DFT results

crystal & symmetry & case & method & volume per atom [Å³ per atom] \\
\hline
tetragonal Pt₃V₂Zn & P4/mmm & +1.5% uniaxial strain along [001] & MS0 & 13.9 \\